Within r2SCAN+rVV10, tetragonal SnCd2GeP4(001) surface (I-4, No. 82) is found to have a surface energy of 0.9 J/m².

tetragonal RuZr5Sb2(210) surface (I4/mcm, No. 140) was studied in r2SCAN, where its surface energy equals 1.4 J/m².

Within r2SCAN, cubic IrGe32Si31(221) surface (P-43m, No. 215) is found to have a surface energy of 1.4 J/m².

monoclinic Pt2NiTe2(001) surface (C2/c, No. 15) (nonmagnetic calculation) was studied in r2SCAN+rVV10, where its surface energy equals 0.5 J/m².

Within r2SCAN, cubic Ca4LiB3N6(110) surface (Im-3m, No. 229) (remark: may be polar) is found to have a surface energy of 1.6 J/m².

Within r2SCAN, tetragonal Cu2AgSbS4(101) surface (I-42m, No. 121) is found to have a surface energy of 0.3 J/m².

Within r2SCAN+rVV10, hexagonal Mo3SrTe3(11-20) surface (P63/m, No. 176) is found to have a surface energy of 0.6 J/m².

Within r2SCAN, orthorhombic BaSi6ON8(310) surface (Imm2, No. 44) is found to have a surface energy of 2.2 J/m².

tetragonal Sn7HfMg16Ge8P32(103) surface (I-4, No. 82) was studied in r2SCAN (remark: may be polar), where its surface energy equals 0.9 J/m².

orthorhombic GaFeMn(210) surface (Pnma, No. 62) was studied in r2SCAN, where its surface energy equals 1.7 J/m².

The (60-1) surface of Ge2AsS2 (C2/m) was studied in r2SCAN+D4 (remark: perhaps lowered by a distortion), where its surface energy equals 0.2 J/m².

The (0001) surface of MnCr2O8 (P-3) was studied in r2SCAN+rVV10, where its surface energy equals 0.2 J/m².